{"formula": "tetragonal Pd7 Sn2 Zr1", "sg": "I4/mmm, tetragonal", "xc": "r²SCAN", "shortest Pd–Sn bond length [Å]": 2.68, "dNN(Pd–Pd) [Å]": 2.81, "shortest Zr–Pd bond length [Å]": 2.81}
{"formula": "tetragonal Cu1 Ge4 Ni3 Y2", "sg": "P-4m2, tetragonal", "xc": "r²SCAN", "remark": "metallic, and in good metals electrons carry most of the heat", "bulk-to-shear modulus ratio": 2.19, "vl [km/s]": 5.30, "shear-wave speed cs [km/s]": 2.83, "average speed of sound [km/s]": 3.16, "TD [K]": 373, "κ_min [W/m-K]": 0.96}
{"formula": "monoclinic Au1 Rh1 S2", "sg": "C2/c, monoclinic", "xc": "r²SCAN", "splitting of the top two valence bands [eV]": 0.53}
{"formula": "rhombohedral Pu3 Te8 Tl3 U1", "sg": "R-3m, rhombohedral", "xc": "r2SCAN+rVV10", "Te-5s N(EF) per eV per Te atom": 0.002, "Te-5p N(EF) per eV per Te atom": 0.073}
{"formula": "cubic Al3 Cl1 Ge3 Li4 O12", "sg": "P-43n, cubic", "xc": "r²SCAN", "average electron effective mass [m₀]": 0.52}
{"formula": "Cm2BrCl5", "sg": "Pm", "xc": "r2SCAN+rVV10", "volume per atom [Å³ per atom]": 25.3}
{"formula": "tetragonal Ag1 Co2 Sc5", "sg": "I4/mcm, tetragonal", "xc": "r²SCAN", "ΔEf [eV/atom]": -0.18}
{"formula": "Ag2Cd(CO3)2", "sg": "R-3", "xc": "r²SCAN", "Vzz(Ag) [×10²¹ V/m²]": 2.15, "EFG asymmetry (Ag)": 0.00, "Vzz(Cd) [×10²¹ V/m²]": -1.16, "EFG asymmetry (Cd)": 0.00, "Vzz(C) [×10²¹ V/m²]": 2.89, "EFG asymmetry (C)": 0.00}
{"formula": "WMo3Se4S4", "sg": "P3m1", "xc": "r2SCAN+rVV10", "average Bader volume of W [Å³]": 13.1, "average Bader volume of Mo [Å³]": 13.2, "average Bader volume of Se [Å³]": 23.3, "average Bader volume of S [Å³]": 21.5}
{"formula": "orthorhombic Cu2 Ni4 P6 Sr3", "sg": "Immm, orthorhombic", "xc": "r²SCAN", "rigidity modulus [GPa]": 48.3, "Young's modulus (Y) [GPa]": 122, "Poisson ratio (ν)": 0.26, "calculated density [g/cm3]": 5.41, "hydrostatic bulk modulus [GPa]": 82.2, "elastic anisotropy index Aᵁ": 0.83}
{"formula": "orthorhombic In1 Sn3 Sr4", "sg": "Pmm2, orthorhombic", "xc": "r²SCAN", "free-carrier plasma energy without interband screening [eV]": 2.12, "smallest principal value of unscreened ħω_p [eV]": 0.59, "lowest-energy plasmon [eV]": 10.81, "total solar absorptance of an opaque surface [%]": 58, "visible light transmittance of a 10 nm film [%]": 26, "width of the hyperbolic frequency range [eV]": 0.44}
{"formula": "La3Y2Se6", "sg": "R-3m", "xc": "r2SCAN+rVV10", "volume per atom [Å³ per atom]": 28.3}